## amorphous HfO2 surface with an OH density of 6.7 nm⁻², inhibitor layer of dichlorodimethylsilane (bound by SiMe2Cl2 + H* → SiC2H6Cl* + HCl), lateral cell area: 1.19 nm²
ωB97M-V//r²SCAN+rVV10 results
remark: r2SCAN+rVV10 missed its lab check on layers' densities and losses; one patch of a glass that a learned potential made
reaction energy per added molecule (from 0 to 0.8 per nm²): -0.70 eV

## clean (110) facet of Mo, MoF6 adsorbed on a full inhibitor layer of aniline (bound by aniline → C6H6N* + ½ H2; 2.6 per nm²), lateral cell area: 1.54 nm²
rev-vdW-DF2//r²SCAN+rVV10 results
remark: not checked against measurements; the adsorbed precursor is ionized, so this holds only at about one per cell
molecular adsorption energy (negative if bound): -1.71 eV

## amorphous Al2O3 surface with an OH density of 7.2 nm⁻², reaction O-[C3H9Si]* + ZnEt2 → O-ZnEt* + [C3H9Si]Et (ZnEt2 = diethylzinc) at a full inhibitor layer of (dimethylamino)trimethylsilane (bound by SiMe3(NMe2) + H* → SiC3H9* + C2H7N; 2.7 per nm²), in-plane cell area 1.11 nm², pressure of the gas 10 Pa
transition-state theory on optB88-vdW//r²SCAN+rVV10 results
remark: not checked against measurements; one patch of a glass that a learned potential made; the slab has a lower form; with estimated vibrations
log10 of the net rate per site in s⁻¹, ignoring competing reactions (150 °C): -16.0
log10 of the net rate per site in s⁻¹, ignoring competing reactions (250 °C): -13.2
log10 of the net rate per site in s⁻¹, ignoring competing reactions (350 °C): -11.2

## clean (110) facet of W, reaction MoCl5 → MoCl4* + Cl* at a full inhibitor layer of (3-aminopropyl)triethoxysilane (bound by APTES → SiC7H18NO2* + C2H5O*; 1.3 per nm²), in-plane cell area 1.48 nm², pressure of the gas 10 Pa
transition-state theory on rev-vdW-DF2//r²SCAN+rVV10 results
remark: not checked against measurements; from a constrained structure, not a true saddle; the reference layer relaxed to a lower form; with estimated vibrations
log10 of the reaction probability per collision (400 °C): 0.0

## model native oxide of W: a-WO3, 4.1 OH nm⁻², reaction C5H13O3Si* + H* → C5H14O3Si at a full inhibitor layer of trimethoxy(propyl)silane (bound by Si(nPr)(OMe)3 + H* → SiC5H13O2* + CH4O; 2.0 per nm²), lateral cell area: 1.46 nm²
transition-state theory on HSE06-D3(BJ)//r²SCAN+rVV10 results
remark: r2SCAN+rVV10 missed its lab check on layers' densities and losses; one patch of a glass that a learned potential made; other bonds change too; the reference surface relaxed to a lower form
log10 of the net rate per site in s⁻¹, ignoring competing reactions (150 °C): -8.5
log10 of the net rate per site in s⁻¹, ignoring competing reactions (250 °C): -4.5
log10 of the net rate per site in s⁻¹, ignoring competing reactions (350 °C): -1.7
log10 of the net rate per site in s⁻¹, ignoring competing reactions (450 °C): 0.3

## amorphous TiO2 carrying chemisorbed O-Ru(C6H6)(chd·H)* (from Ru(C6H6)(chd) + O-H*, H added to chd), 4.1 OH per nm², reaction Ru(C6H6)(chd·H)* + H2 → RuH(C6H6)* + chd·H2, in-plane cell area 1.46 nm², pressure of the gas 10 Pa
transition-state theory on r²SCAN+rVV10 results
remark: not checked against measurements; one patch of a glass that a learned potential made
Arrhenius activation energy of desorption of the gaseous product (250 °C): 0.54 eV
log10 of the prefactor of desorption of the gaseous product in s⁻¹ (250 °C): 16.6
log10 of the rate constant of desorption of the gaseous product in s⁻¹ (250 °C): 11.4

## amorphous SiO2 surface with an OH density of 4.1 nm⁻², reaction [C8H17O3P]H* + Hf(NMe2)4 → [C8H17O3P]Hf(NMe2)3* + HNMe2 (Hf(NMe2)4 = tetrakis(dimethylamido)hafnium) at a full inhibitor layer of octylphosphonic acid (bound by OctPO3H2 + OH* → PC8H18O3* + H2O; 4.1 per nm²), in-plane cell area 1.45 nm², pressure of the gas 10 Pa
transition-state theory on optB88-vdW//r²SCAN+rVV10 results
remark: not checked against measurements; one patch of a glass that a learned potential made; the slab has a lower form; with estimated vibrations
Arrhenius activation energy of the reaction from the adsorbed state (250 °C): 1.90 eV
log10 of the rate constant of the reaction from the adsorbed state in s⁻¹ (250 °C): -8.4
log10 of the reaction probability per collision (250 °C): -18.1

## pristine (100) surface of TiN, reaction [C6H6N]* + ZnEt2 → Et* + [C6H6N]ZnEt (ZnEt2 = diethylzinc) at a full inhibitor layer of aniline (bound by aniline → C6H6N* + ½ H2; 4.5 per nm²), lateral cell area: 1.78 nm²
r²SCAN+rVV10 results
remark: not checked against measurements; from a constrained structure, not a true saddle
transition-state energy (relative to the separated reactants): 1.41 eV
activation barrier (from the adsorbed state): 1.92 eV

## NH2/H-terminated Si(100)-(2×1) (one of each per dimer, all NH2 on the same side of the dimer row), methoxo(methyl)bis(methylcyclopentadienyl)hafnium adsorbed, lateral cell area: 1.18 nm²
transition-state theory on ωB97M-V//r²SCAN+rVV10 results
remark: not checked against measurements; crowded by its periodic images
Arrhenius activation energy of molecular desorption (250 °C): 0.81 eV
log10 of the rate constant of molecular desorption in s⁻¹ (150 °C): 9.7
log10 of the rate constant of molecular desorption in s⁻¹ (250 °C): 11.6
log10 of the rate constant of molecular desorption in s⁻¹ (350 °C): 12.9

## Ge(100)-(2×1), with one H on each dimer atom, (tert-butyl)phosphine adsorbed, 1.28 nm² cell
transition-state theory on ωB97M-V//r²SCAN+rVV10 results
remark: not checked against measurements
log10 of the rate constant of molecular desorption in s⁻¹ (150 °C): 12.2
log10 of the rate constant of molecular desorption in s⁻¹ (250 °C): 12.9

## Cu2O(100) with 5.6 bridging OH per nm² (a model of copper's native oxide), carrying the product of O-H* + Mo(MeCp)(CO)2(NO) → O-Mo(CO)2(NO)* + MeCpH, reaction Mo(CO)2(NO)* + H2 → MoH(CO)2(NO)* + H* (with that H on an atom that held the fragment), lateral cell area: 1.43 nm²
r²SCAN+rVV10 results
remark: not checked against measurements
activation barrier (from the adsorbed state): 1.04 eV
transition-state energy (relative to the separated reactants): 0.95 eV
reaction energy (from the separated reactants to the adsorbed products): -0.39 eV

## native-oxide model for ruthenium consisting of a disordered RuO2 layer on Ru(0001) with 3.8 OH per square nanometre, reaction O-H* + Hf(NMe2)4 → O-Hf(NMe2)3* + HNMe2 (Hf(NMe2)4 = tetrakis(dimethylamido)hafnium) at a full inhibitor layer of 3-hexyne (bound by hexyne → C6H10*; 0.6 per nm²), lateral cell area: 1.57 nm²
r²SCAN+rVV10 results
remark: not checked against measurements; an unconfirmed saddle; one patch of a glass that a learned potential made
transition-state energy (relative to the separated reactants): -2.67 eV
activation barrier (from the adsorbed state): 0.58 eV
shift of the transition-state energy by the inhibitor (inhibited less uninhibited surface, each at its best site): 0.66 eV

## clean (0001) facet of Ru, reaction [C4H9S]* + Al(iBu)3 → iBu* + [C4H9S]Al(iBu)2 (Al(iBu)3 = triisobutylaluminium) at a full inhibitor layer of butanethiol (bound by BuSH → C4H9S* + ½ H2; 5.7 per nm²), less one molecule per cell,, lateral cell area: 1.57 nm²
r²SCAN+rVV10 results
remark: not checked against measurements; a higher saddle may lie on the way; an inhibitor lifts off the surface, over an unknown barrier; an unconfirmed saddle
transition-state energy (relative to the separated reactants): 1.33 eV
activation barrier (from the adsorbed state): 2.12 eV

## hydroxylated monoclinic ZrO2(-111), with 4.5 bridging OH per nm², reaction Ru(acac)3 → Ru(acac)2* + acac* (Ru(acac)3 = tris(acetylacetonato)ruthenium), 1.33 nm² cell, gas at 10 Pa
transition-state theory on r²SCAN+rVV10 results
remark: this method missed its lab check on sticking probabilities; a lower, reacted state exists; the product can fall back, so it assumes a further step that takes 1 s; with estimated vibrations
log10 of the net rate per site in s⁻¹, ignoring competing reactions (150 °C): 0.0
log10 of the net rate per site in s⁻¹, ignoring competing reactions (250 °C): -1.0
log10 of the net rate per site in s⁻¹, ignoring competing reactions (350 °C): -2.9
log10 of the net rate per site in s⁻¹, ignoring competing reactions (450 °C): -5.0

## clean (100) facet of Cu, reaction [C4H9S]* + HfCl4 → Cl* + [C4H9S]HfCl3 at a full inhibitor layer of butanethiol (bound by BuSH → C4H9S* + ½ H2; 5.9 per nm²), less one molecule per cell,, lateral cell area: 1.01 nm²
rev-vdW-DF2//r²SCAN+rVV10 results
remark: not checked against measurements; the reference layer relaxed to a lower form
reaction energy (from the separated reactants to the adsorbed products): 0.00 eV
reaction energy (from the separated reactants to the separated products): 0.61 eV

## bare Ta(110), full inhibitor layer of butanethiol (bound by BuSH → C4H9S* + ½ H2), 1.23 nm² cell, 5.7 molecules per nm²
optB88-vdW//r²SCAN+rVV10 results
remark: r2SCAN+rVV10 missed its lab check on layers' densities and losses
mean reaction energy per molecule: -2.77 eV

## hydroxylated hexagonal La2O3(0001), with 10.0 OH per nm², reaction Ru(tmm)(CO)3 → RuC7H6O3* (in which the surface's O-H bond parts; Ru(tmm)(CO)3 = tricarbonyl(trimethylenemethane)ruthenium), 1.20 nm² cell, gas at 10 Pa
transition-state theory on HSE06-D3(BJ)//r²SCAN+rVV10 results
remark: r2SCAN+rVV10 missed its lab check on sticking probabilities; includes a rearrangement of the surface; the product can fall back, so it assumes a further step that takes 1 s; the slab has a lower form; the surface has many forms, and lower ones may exist
log10 of the net rate per site in s⁻¹, ignoring competing reactions (150 °C): 0.5
log10 of the net rate per site in s⁻¹, ignoring competing reactions (250 °C): -1.9
log10 of the net rate per site in s⁻¹, ignoring competing reactions (350 °C): -4.0
log10 of the net rate per site in s⁻¹, ignoring competing reactions (450 °C): -5.5

## clean (111) facet of Ir, reaction [C4H9S]* + HfCl4 → Cl* + [C4H9S]HfCl3 at a full inhibitor layer of butanethiol (bound by BuSH → C4H9S* + ½ H2; 5.7 per nm²), in-plane cell area 1.59 nm², pressure of the gas 10 Pa
transition-state theory on r²SCAN+rVV10 results
remark: not checked against measurements; from a constrained structure, not a true saddle; the top may be a constrained point on the way into the layer; with estimated vibrations
log10 of the net rate per site in s⁻¹, ignoring competing reactions (150 °C): -29.5
log10 of the net rate per site in s⁻¹, ignoring competing reactions (250 °C): -23.8
log10 of the net rate per site in s⁻¹, ignoring competing reactions (350 °C): -20.0

## amorphous MoO3 with 4.1 OH/nm² (model of the native oxide on Mo), reaction Ru(EtCp)2 → C14H17Ru* + H* (by C-H scission; Ru(EtCp)2 = bis(ethylcyclopentadienyl)ruthenium) at a full inhibitor layer of aniline (bound by aniline + OH* → C6H6N* + H2O; 2.7 per nm²), lateral cell area: 1.46 nm²
HSE06-D3(BJ)//r²SCAN+rVV10 results
remark: not checked against measurements; one patch of a glass that a learned potential made
reaction energy (from the separated reactants to the adsorbed products): -0.55 eV

## rutile SnO2(110) with 4.7 nm⁻² terminal OH and 4.7 nm⁻² bridging OH, reaction O-[C3H9Si]* + MoCl5 → O-MoCl4* + [C3H9Si]Cl at a full inhibitor layer of (dimethylamino)trimethylsilane (bound by SiMe3(NMe2) + H* → SiC3H9* + C2H7N; 2.3 per nm²), in-plane cell area 1.29 nm², pressure of the gas 10 Pa
transition-state theory on rev-vdW-DF2//r²SCAN+rVV10 results
remark: not checked against measurements; from a constrained structure, not a true saddle; sensitive to the slab's thickness; with estimated vibrations
log10 of the rate constant of the reaction from the adsorbed state in s⁻¹ (400 °C): -12.2